Calculated properties

Within DFT (r2SCAN), tetragonal scandium vanadium tungsten nitride (Sc6V7W2N5) [P4/nmm, #129] is found to have a volume of 13 Å^3/atom.
rhombohedral nickel platinum oxide (NiPtO3) [R-3, #148] was studied in r2SCAN+U, where its site magnetic moment (max.) equals 1.66 μB, its magnetization equals 0.00 T and its energy gain of the FM state over the most stable alternative spin configuration equals -4 meV per magnetic atom.
Within DFT (r2SCAN), full-Heusler Co2MnSb is found to have a volume of 13 Å^3/atom.
rhombohedral intermetallic Y3Pd2 [R-3, #148] was studied in DFT (r2SCAN), where its volume equals 25 Å^3/atom.
Within r2SCAN+U, orthorhombic silver nickel molybdenum oxide (Ag2Ni2Mo3O12) [P212121, #19] is found to have a formation energy per atom of -1.6 eV per atom.
Within r2SCAN+rVV10, monoclinic barium bismuth ruthenium oxide (BaBi2Ru8O24) [P21/m, #11] is found to have a mass per unit volume of 6.20 g cm⁻³ and a cohesive energy per atom of 4.95 eV per atom.
Within hybrid DFT (HSE06), CdBeTe2 [I-42d] is found to have a hole Fermi surface complexity factor (HSE06) of 1.2, a m_h* in the lightest direction (HSE06) of 0.45 m0, a largest principal hole effective mass (HSE06) of 0.51 m0, a minimum vertical separation between the two highest valence bands near the VBM (HSE06) of 0.01 eV, an assured hole Fermi surface complexity factor (HSE06) of 1.2 and an assured HSE06 hole DOS effective mass of 0.55 m0.
rhombohedral beryllium scandium nitride (Be3ScN3) [R-3, #148] was studied in DFT (r2SCAN), where its mass per unit volume equals 3.24 g cm⁻³, its E_hull (compound itself excluded from the hull) equals 110 meV per atom and its cohesive energy per atom equals 5.62 eV per atom.
Within the study of adsorption in BEEF-vdW (on RPBE's structures), orthorhombic intermetallic Ag3Sn(100) [Amm2, #38] (slab: large) is found to have a BEEF-vdW error estimate for E_ads(S) of 0.15 eV.
cubic cobalt beryllium silicide (Co2BeSi) [Fm-3m, #225] was studied in DFT (r2SCAN), where its volume equals 9 Å^3/atom.
YZrN2 [P4/nmm] was studied in DFT (r2SCAN), where its formation energy per atom equals -1.9 eV per atom.
Within DFT (r2SCAN), monoclinic zirconium germanide (Zr5Ge2) [C2/c, #15] is found to have a volume of 21 Å^3/atom.
Within DFT-PBEsol, orthorhombic LuB2C2 [Pbam, #55] is found to have a mass per unit volume of 7.53 g cm⁻³ and an electronic density of states at the Fermi level N(E_F) of 0.17 per eV per atom.
Within DFT (r2SCAN), tetragonal bismuth gold oxide (Bi4Au2O9) [P-421c, #114] is found to have a magnetization M of 0.0 Bohr magnetons per atom.
Within vdW-DF-cx, rhombohedral intermetallic Ba2Cu [R3m, #160] is found to have an interlayer sliding barrier of 1.29 meV Å⁻² and a sliding energy barrier (higher value if there are two interlayer gaps) of 1.29 meV Å⁻².
Within DFT (r2SCAN), monoclinic Ir8B8I [C2/m, #12] is found to have a formation energy per atom of -0.2 eV per atom.